Calculated properties

Within Stillinger-Weber (force field), ordered Hg₀.₅Zn₀.₅Te in R3m (+2% equibiaxial strain in (112̄0)) is found to have a volume per atom of 31.5 Å³/atom.
Within PBE, ordered Hf₀.₂₅Ti₀.₇₅Si in Pm (-4.5% equibiaxial strain in (001)) is found to have a calculated energy gap of 0.00 eV.
Within GW (G0W0@PBE), wurtzite LiF (at p = 6 GPa) is found to have a calculated energy gap of 12.39 eV. In the lab, LiF (Fm-3m) at ambient pressure shows a band gap of 14.2 eV.
ScHF2 in P4/mmm was studied in PBE, where its a-axis lattice constant equals 4.049 angstrom, its cell parameter along the c axis equals 3.919 angstrom, its crystallographic density Dx equals 2.169 g/cm3 and its mean nearest-neighbour distance equals 1.992 angstrom.